With LC-ωPBE-D3(BJ)/SMD//B3LYP-D4, we obtain for the aqueous cleavage of the Si-N bond of Si(CH3)2(NH2)-NHSiH3 (a cluster model of SiCN) by HF with H3PO4 (3 further explicit waters, etchant at 1 mol/L, its parts already together, associative path) (remark: this method missed its lab check; the vibrations don't confirm a saddle) a ΔG(separated reactants → Si-N cleavage TS3) at 25 °C of -27.3 kJ/mol.